Calculated properties

the reaction Rh(EtCp)(cod)* → Rh(cyclo[C(CHCH3)CHCHCHCH])(cod)* + H* on Rh(211) precovered with 7.3 CO per nm² (1.78 nm² cell, cod: 1,5-cyclooctadiene) was studied in harmonic transition-state theory on optB88-vdW//rev-vdW-DF2 (remark: the same calculation in rev-vdW-DF2 missed its lab check on clean surfaces' barriers; the barrier may be too high, as the path starts above the reactants' lowest state; may be too fast, as any rise to the separated fragments isn't counted), where its log10(k_f/s⁻¹) at 200 °C equals -1.8, its log10(k_f/s⁻¹) at 300 °C equals 0.6, its log10(k_f/s⁻¹) at 400 °C equals 2.3 and its log10 γ (reaction probability per gas-phase collision with the surface, no blocking by the layer, 300 °C) equals -1.3.
Within harmonic transition-state theory on rev-vdW-DF2, the reaction HCOOH* → HCOO* + H* on Ru(0001) precovered with 1.3 DMPD per nm² (1.59 nm² cell, dmpd: 2,4-dimethylpentadienyl) (remark: this method missed its lab check on clean surfaces' barriers) is found to have a log10(k_f/s⁻¹) at 200 °C of 13.0, a log10(k_f/s⁻¹) at 300 °C of 13.1, a log10(k_f/s⁻¹) at 400 °C of 13.1 and a log10 of the backward rate constant in site⁻¹ s⁻¹ at 300 °C and unit coverages of 2.7.
the reaction Ir(acac)(CO)2* → Ir(CO)2* + acac* on Ir(211) precovered with 6.6 CH3 per nm² (1.82 nm² cell, acac: acetylacetonate) was studied in harmonic transition-state theory on r²SCAN+rVV10//rev-vdW-DF2 (remark: the same calculation in rev-vdW-DF2 missed its lab check on clean surfaces' barriers; may be too fast, as any rise to the separated fragments isn't counted), where its log10(k_f/s⁻¹) at 200 °C equals 10.1, its log10(k_f/s⁻¹) at 300 °C equals 10.7, its log10(k_f/s⁻¹) at 400 °C equals 11.1 and its log10 γ (reaction probability per gas-phase collision with the surface, no blocking by the layer, 300 °C) equals 0.0.